Computed values

Formula & Case & Method & Remark & Result \\
\hline
zircon-type ZrSiO₄ & Al dopant on a Si site neighboring an O vacancy defect, charge 0, spin 1/2, about Cs symmetry, nucleus: Si with 4 O at 1.63 to 1.65 Å, 5.51 Å from the atom with the most spin & HSE06 & the isotropic part lacks core polarization & isotropic ²⁹Si hyperfine coupling a -16.1 MHz; axial ²⁹Si hyperfine coupling b (A∥ = a + 2b) -0.61 MHz \\
CH₄ adsorbed on GaN(0001) with 3/4 of the surface Ga atoms capped by H & coverage 0.95 per nm², intact & r²SCAN+rVV10 & the slab has an unscreened polarization field & deformation energy of the surface 0.04 eV; deformation energy of the adsorbate 0.03 eV; interaction energy of the deformed adsorbate and surface -0.43 eV; nonlocal dispersion term of the adsorption energy -0.17 eV; zero-point energy change on adsorption 0.03 eV; highest harmonic wavenumber of the adsorbate 3117 cm-1 \\
an extra In atom in amorphous La2Si2O7 & Fermi level at mid-gap & HSE06 on r²SCAN geometries & not checked against measurements; a learned potential made the glass & most stable charge state 1 e \\
(101) surface of α-cristobalite SiO₂ with 4.9 Q³ silanols/nm² & band of the bend of CH bonded to two C (mixed with the motion of the slab's own bonds; the 8th highest in wavenumber of 8 such; one mode per cell) at the reacting site after the step O-H* + SiPh(OMe)3 → O-SiPh(OMe)2* + MeOH, 1.6 nm² cell & PBEsol & not checked against measurements; another conformer than in r2SCAN+rVV10; the product may have lower forms; less sure, as it couples to atoms that were held & infrared intensity (per cell, field normal to the surface) 0.8 km/mol \\
splitting of CHC(O)CC(CH)O* into co-products CHC(O)CCO* and CH* on the (100) face of iridium & - & non-spin-polarized r²SCAN+rVV10//rev-vdW-DF2 in VASP & the same calculation in rev-vdW-DF2 missed its lab check; these minima needn't be the lowest & forward barrier from the local minimum just before the transition state 0.833 eV; reverse barrier from the local minimum just after the transition state 1.047 eV \\
WF₆* on Si-terminated tetragonal WSi₂(112) with F* preadsorbed at 14.5 nm⁻² & 1.24 nm² cell & optB88-vdW//rev-vdW-DF2 & the same calculation in rev-vdW-DF2 missed its lab check on clean surfaces; the surface itself rearranges; the layer rearranges into a lower form than its reference; may include a further rebuilding of the surface; it binds differently on the clean surface & change in adsorption energy from the clean surface (positive if weaker) 0.58 eV \\
bare Co(0001) & S atom (in F2S; bonded to 2 F, and to 3 Co of the surface) of reacted SF4 (split into F2S (on Co) and 2 × F (on Co)), coverage 1.19 per nm² & r²SCAN on r²SCAN+rVV10 geometries & other products may be lower & Bader charge of S (ground state) 0.83 e; Bader charge of S (with the core hole, counting its charge) 0.42 e; adsorbate's gain of Bader electrons with the core hole (which overstates the charge transfer) 1.11 \\
reaction HfH(Cp)* → Hf(Cp)* + H* on Hf/N-terminated HfN(100) & - & rev-vdW-DF2 & this method puts whole depositions too far uphill & reaction energy (each species adsorbed separately) 0.88 eV \\
Nb at the coincidence interface of Cu(111) with N-terminated WC-type TaN(0001) & one solute atom per 0.66 nm², matched at 4:3 surface cells, rotated by 30°, TaN strained by -0.6% and -0.6% & r2SCAN & this method missed its lab check; an idealized interface, with no sites tried inside the TaN; may depend strongly on the coverage; the two sides sheared, so it depends on the coverage; the fracture surfaces are metastable & Rice-Wang change in the work of separation per solute atom (negative if embrittling) (solute on the TaN fracture surface) -0.92 eV; change in the work of separation per area (solute on the TaN fracture surface) -0.22 J/m² \\
monoclinic Ga₂O₃ & Ti dopant on a Ga site neighboring an O vacancy defect, on the Ga site with 6 O neighbours at a mean 2.00 Å and the O site with 4 Ga neighbours at a mean 2.01 Å, net spin 0 μB at charge +3 and 1 μB at charge +2 & r2SCAN & one charge is never the lowest (negative U); the pair isn't bound at some charges; this method missed its lab check & transition level above valence band (+3/+2) 2.31 eV; transition level below conduction band (+3/+2) 0.71 eV \\
F⁻ attack on a TiF₃-OTi(OH)₃ cluster representing TiO₂ with Ti–O bond rupture in aqueous medium & 3 further explicit waters, etchant at 1 mol/L, a path on which the metal first binds the new group & ωB97M-V/SMD//B3LYP-D4 & this method missed its lab check; includes the metal's uptake of water; the metal may hold too few waters; forms with a further bridge, which can be much lower, were left out & electronic energy of the reactant complex relative to the separated reactants -129.8 kJ/mol; electronic energy of the first transition state relative to the separated reactants (Ti-F forms and H transfer) -96.8 kJ/mol; electronic energy of the second intermediate relative to the separated reactants (with the bond whole and a new group other than water on the metal) -149.0 kJ/mol \\
zircon-type HfSiO₄ & F dopant on an O site neighboring a P dopant on a Si site, charge -1, spin 1/2, about C1 symmetry, nucleus: F with 2 Hf at 2.06 to 2.21 Å and 1 O at 2.36 Å, part of the defect, 2.65 Å from the atom with the most spin & r²SCAN on HSE06 geometries & this charge is never the stable one & net spin on the atom (in its Voronoi cell) 0.030 electrons \\
Al(Ga) Σ11 (113)/[11̄0] symmetric tilt grain boundary, fcc Al host with Ga at the boundary & most stable site, one solute atom per 0.93 nm² & r2SCAN & - & shortest Ga-Al distance from the solute 2.64 Å; Bader charge of the Ga solute -0.95 e; Voronoi volume of the Ga solute 16.6 Å³ \\
exchange reaction Zr(CH₃)F₃(g) + Al(CH₃)₃(g) → Zr(CH₃)₂F₂(g) + Al(CH₃)₂F(g) & - & ωB97X-D3(BJ) & - & Zr-C distance (new bond in the first product) 2.21 Å; Zr-C Mayer bond order (new bond in the first product) 1.01; Hirshfeld charge on the Zr in the first product 0.88 e; Al-F distance (new bond in the second product) 1.67 Å; Al-F Mayer bond order (new bond in the second product) 1.06; Hirshfeld charge on the Al in the second product 0.65 e \\
Al segregated to the coincidence interface between Ir(111) and Ti(0001) & substituting on the most open Ir site, one solute atom per 1.02 nm², matched at 16:13 surface cells, rotated by 13.9°, Ti strained by 2.7% and 2.7% & r2SCAN & not checked against measurements; an idealized interface, with no sites tried inside the Ti; the interface's composition is only metastable; a lower structure may exist & segregation energy from a substitutional site in bulk Ir (negative if bound) 0.86 eV \\
m-HfO₂ & Sn dopant on a Hf site & HSE06 & a further charge may be stable & highest stable charge 0.00 e; lowest stable charge -2 e \\